Simulation summary

rev-vdW-DF2//r2SCAN+rVV10 run on ZrCl4 on clean α-Al2O3(1-102), molecularly adsorbed at 0.82 per nm² (remark: not checked against measurements) finished: adsorption energy (negative if bound) = -3.21 eV